Cu3Au3P2S8 (P1) | PET-OMat-S (machine-learned potential) | atomic volume 20.3 Å3/atom
Hf3SSeTe4 (P3m1) | rev-vdW-DF2 | atomic volume 27.7 Å3/atom
La4Mg4N4SO3 (Cm), biaxially strained by +4.5% in the (001) plane | PBEsol | atomic volume 17.5 Å3/atom
Pb2SrTe3 (P-3m1) | r2SCAN+rVV10 | atomic volume 35.3 Å3/atom